Compound, Space group, Case, Theory, Smallest-magnitude principal value of the ¹³C hyperfine tensor [MHz], ¹³C hyperfine tensor eigenvalue with the second-largest absolute value [MHz], ¹³C hyperfine principal value A_zz (largest in magnitude) [MHz], Core contribution to A_iso(¹³C) [MHz]
4H-silicon carbide, No. 186, "C vacancy complexed with Si-site As (V(C)–As(Si)), 4H polytype, charge 0, spin 1/2, on the hexagonal site of Si and the quasi-cubic site of C, about Cs symmetry, nucleus: C with 4 Si at 1.88 to 1.89 Å, 1.88 Å from the atom with the most spin", HSE06 hybrid DFT, 28.8, 29.4, 40.8, -3.26
carbon, No. 227, "As-vacancy complex (V(C)–As(C)), charge +1, spin 1, about D3d symmetry, nucleus: C with 4 C at 1.54 to 1.56 Å, 1.54 Å from the atom with the most spin, mean of 6 alike", HSE06 hybrid DFT, -2.78, -4.33, -4.39, 0.01